{"compound": "HfFeAs", "space_group": "P-62m, hexagonal", "method": "HSE", "remark": "not the ground state", "DOS within ~0.2 eV of EF [states/eV per atom]": 0.395, "spin polarisation near the Fermi level [%]": 44.43, "largest local magnetic moment (spin contribution) [Bohr magnetons]": 2.795}
{"compound": "CrRh4", "space_group": "I4/m, tetragonal", "system": "-3% biaxial strain in the (001) plane, other dimensions held", "method": "MS-B86bl", "DOS within ~0.2 eV of EF [states/eV per atom]": 0.857, "spin polarisation near the Fermi level [%]": 26.28, "largest local magnetic moment (spin contribution) [Bohr magnetons]": 2.274}
{"compound": "Cd2Pd6B", "space_group": "Fm-3m, cubic", "method": "LDA", "DOS within ~0.2 eV of EF [states/eV per atom]": 0.311}
{"compound": "C15 TaV2", "space_group": "Fd-3m, cubic", "method": "LDA", "DOS within ~0.2 eV of EF [states/eV per atom]": 1.483}
{"compound": "CoRu2Ni2", "space_group": "I4mm, tetragonal", "method": "r²SCAN", "DOS within ~0.2 eV of EF [states/eV per atom]": 1.188, "spin polarisation near the Fermi level [%]": -21.99, "largest local magnetic moment (spin contribution) [Bohr magnetons]": 1.778}
{"compound": "RuCuZn2", "space_group": "P4/mmm", "method": "vdW-DF3-opt2", "DOS within ~0.2 eV of EF [states/eV per atom]": 0.394, "mean carrier speed at the Fermi energy [10⁵ m/s]": 4.539}
{"compound": "Nb3CrC3", "space_group": "R3m", "system": "+0.75% biaxial strain in the (0001) plane", "method": "r2SCAN-L", "DOS within ~0.2 eV of EF [states/eV per atom]": 0.331}
{"compound": "Co2Ir", "space_group": "I4/mcm, tetragonal", "method": "r²SCAN", "DOS within ~0.2 eV of EF [states/eV per atom]": 0.925, "spin polarisation near the Fermi level [%]": -38.61, "largest local magnetic moment (spin contribution) [Bohr magnetons]": 2.048}
{"compound": "Pt2CuAl", "space_group": "P2/m, monoclinic", "method": "AM05", "DOS within ~0.2 eV of EF [states/eV per atom]": 0.495, "mean carrier speed at the Fermi energy [10⁵ m/s]": 5.019}
{"compound": "Ni5Ag2Sb", "space_group": "I4/mmm", "method": "LDA", "DOS within ~0.2 eV of EF [states/eV per atom]": 0.701}
{"compound": "Tl2WBr6", "space_group": "Fm-3m, cubic", "system": "-2% biaxial strain in the (111) plane", "method": "r²SCAN", "DOS within ~0.2 eV of EF [states/eV per atom]": 1.083, "strain energy per atom [meV atom⁻¹]": 3.193, "mean biaxial stress (tension positive) [GPa]": -0.932}
{"compound": "Sc4SbTeSeS", "space_group": "P2/m, monoclinic", "method": "GGA-PBEsol", "DOS within ~0.2 eV of EF [states/eV per atom]": 0.477}
{"compound": "TaSiGe", "space_group": "P3112, trigonal", "system": "-1.6% uniaxial strain along [0001]", "method": "MS-PBEl", "DOS within ~0.2 eV of EF [states/eV per atom]": 0.333}
{"compound": "ScTiMn2", "space_group": "P4/mmm, tetragonal", "method": "r2SCAN+SOC", "remark": "doubtful", "DOS within ~0.2 eV of EF [states/eV per atom]": 1.002, "largest local magnetic moment (spin contribution) [Bohr magnetons]": 2.562, "maximum absolute local orbital moment [Bohr magnetons]": 0.010}
{"compound": "Pd2CoNi4", "space_group": "Imm2, orthorhombic", "system": "on the lattice of Fe2CoNi4", "method": "GGA-PBEsol", "DOS within ~0.2 eV of EF [states/eV per atom]": 1.221, "spin polarisation near the Fermi level [%]": -69.71, "largest local magnetic moment (spin contribution) [Bohr magnetons]": 1.772}
{"compound": "TiTcNiAl", "space_group": "F-43m, cubic", "method": "WC", "DOS within ~0.2 eV of EF [states/eV per atom]": 0.171, "mean carrier speed at the Fermi energy [10⁵ m/s]": 2.754}